compound & case & theory & remark & distance from the Co atom to its nearest neighbour, Ga (charge +1) [Å] \\
\hline
CuAu-ordered GaAlAs2 & cobalt at an interstitial site, an ordered alloy & HSE06 hybrid DFT & this charge state isn't settled & 2.55 \\